DFT results

formula; symmetry; case; theory; remark; energy of formation [eV/atom]
Sc2Ga2As3N; No. 139; -; PBEsol; -; -0.66
CdGePb2O4; I4mm; -; r²SCAN+rVV10; -; -1.08
Sn2CGe; No. 115; -; PBE; -; 0.63
ordered Hf0.5Zr0.5O2; No. 88; -; LDA; doubtful: it includes the strain energy of another functional's geometry; -3.86
Pb3ZrTi2O9; No. 123; -; MACE-MPA-0+D3(BJ) (machine-learned potential); -; -2.51
SbB3N4; No. 44; -; rVV10; -; -0.08
ordered Sn0.75Ge0.25O; No. 8; -; LDA; doubtful: it includes the strain energy of another functional's geometry; -1.32
Ti4W3IrSi8; Pm; -; PBE; doubtful: it includes the strain energy of another functional's geometry; -0.34
AgGd2Ge2; P4/mbm; -; PBE; -; -0.71
K2Be2AsSb; No. 187; -; SCAN; -; -0.38
Ba4TiSnO8; No. 12; -; WC; -; -2.97
ordered W0.25Mo0.75S2; No. 25; -; PET-OMat-S (machine-learned potential); doubtful: it includes the strain energy of another functional's geometry; -0.86
HfSiC2; P63mc; -; PBE; -; -0.06
SrHfCl2; P-3m1; -; PBE; doubtful: it includes the strain energy of another functional's geometry; -0.81
Bi2InGaO6; P-6m2; -; PBE; -; -1.33
Mn3ZnC; No. 221; FM; rSCAN; doubtful: it includes the strain energy of another functional's geometry; -0.07
Sn8S2Se3Te3; No. 25; -; SevenNet-l3i5 (machine-learned potential); -; -0.35
Fe2CoPtNi4; No. 25; -; PBEsol; -; -0.10
ordered Cd0.5Zn0.5O; No. 156; -; vdW-DF-C09; -; -1.32
RuCoPtNi; No. 47; -; PBE; -; 0.09
Ba3Al2Pb2; Immm; -; rVV10; doubtful: it includes the strain energy of another functional's geometry; -0.45
Mg3Cu2O4Cl2; I4/mmm; -; LDA; -; -1.79
Ti2MoS2Se4; No. 156; -; rev-vdW-DF2; -; -1.01
Mn3Al2Ge4O14; No. 150; -; PBE+U; -; -2.30